Calculated properties

At the optB86b-vdW level, a bilayer of α-In2Se3-type Al2Te3 (fourfold side down) on α-In2Se3-type Al2Te3 (fourfold side up) in AcBbA BaAcB stacking (atomic planes listed from the bottom, A/B/C for anions and a/b/c for cations) (remark: not checked against measurements) shows an interlayer shear mode of rigid layers of 11.0 cm-1 and an interlayer breathing mode of rigid layers of 21.2 cm-1.